Compound  Space group  experimental value  Method  Result
ScNi$_4$Si$_4$  P4/mmm, #123  -  r2SCAN meta-GGA  crystal density 4.87 g/cm^3; E$_{coh}$ per atom 5.05 eV atom⁻¹; DOS at E$_F$ 0.60 per eV per atom
SmRhBi  Pnma  -  r2SCAN meta-GGA  crystal density 11.05 g/cm^3; E$_{compound}$ − E$_{competing}$ phases 5 meV/atom; DOS at E$_F$ 0.55 per eV per atom
AgMgAlF$_6$  Pmc2$_1$, #26  -  r2SCAN meta-GGA  crystal density 4.23 g/cm^3; E$_{coh}$ per atom 4.73 eV atom⁻¹
Bi$_2$SF$_4$  R$\bar{3}$m, #166  -  r2SCAN+rVV10  crystal density 8.39 g/cm^3; E$_{compound}$ − E$_{competing}$ phases 61 meV/atom; E$_{coh}$ per atom 3.76 eV atom⁻¹
Ba$_2$H$_4$P$_2$O$_6$(HPO$_3$)  P1, #1  -  r2SCAN meta-GGA  crystal density 3.20 g/cm^3; E$_{coh}$ per atom 4.77 eV atom⁻¹
Li3ZnInSi2  P63mc  -  r2SCAN+rVV10  crystal density 3.46 g/cm^3; E$_{compound}$ − E$_{competing}$ phases 60 meV/atom; E$_{coh}$ per atom 2.91 eV atom⁻¹
FeSbO3  C2/c  -  r2SCAN meta-GGA  crystal density 4.92 g/cm^3; E$_{compound}$ − E$_{competing}$ phases 49 meV/atom; E$_{coh}$ per atom 4.64 eV atom⁻¹
O  P3121  O (solid): density = 1.568 g/cm³ (0 K)  r2SCAN+D4  crystal density 2.10 g/cm^3; E$_{compound}$ − E$_{competing}$ phases 581 meV/atom
Hf2Cr3Re  P63/mmc  -  r2SCAN meta-GGA  crystal density 12.53 g/cm^3; E$_{coh}$ per atom 5.21 eV atom⁻¹; DOS at E$_F$ 0.524 per eV per atom
FeGe2TaO8  Pm  -  r2SCAN+U  crystal density 6.85 g/cm^3
LaMg$_4$Pt$_2$  P4$_2$/mnm, #136  -  DFT (PBE)  crystal density 6.94 g/cm^3; E$_{compound}$ − E$_{competing}$ phases 17 meV/atom; E$_{coh}$ per atom 3.75 eV atom⁻¹; DOS at E$_F$ 0.55 per eV per atom
ThMnB$_4$  Cmmm, #65  -  r2SCAN meta-GGA  crystal density 8.50 g/cm^3; E$_{compound}$ − E$_{competing}$ phases 13 meV/atom; E$_{coh}$ per atom 6.21 eV atom⁻¹; DOS at E$_F$ 0.28 per eV per atom
Ni$_2$F$_5$  P$\bar{1}$, #2  -  r2SCAN+U  crystal density 3.70 g/cm^3; E$_{compound}$ − E$_{competing}$ phases 69 meV/atom
TlScF4  P4/mbm  -  r2SCAN+rVV10  crystal density 5.53 g/cm^3; E$_{compound}$ − E$_{competing}$ phases 36 meV/atom; E$_{coh}$ per atom 5.18 eV atom⁻¹
V$_7$B$_6$S$_6$  R$\bar{3}$, #148  -  DFT (PBE)  crystal density 4.53 g/cm^3; E$_{compound}$ − E$_{competing}$ phases 26 meV/atom; E$_{coh}$ per atom 5.78 eV atom⁻¹; DOS at E$_F$ 0.36 per eV per atom
CsFe$_2$F$_7$  P4/mmm, #123  -  r2SCAN+U  crystal density 3.96 g/cm^3; E$_{compound}$ − E$_{competing}$ phases 4 meV/atom